DFT results

## Zr(CH3O)(MeCp)2(CH3) adsorbed on Al-terminated D023-ZrAl3(110)
rev-vdW-DF2 results
shortest O–Al bond length between adsorbate and surface: 1.93 angstrom
length of the longest Zr-C bond within the adsorbed species: 2.61 angstrom
largest C-C bond length inside the adsorbate: 1.50 angstrom
Zr–O bond length in the adsorbate: 2.16 angstrom
C–O bond length in the adsorbate: 1.44 angstrom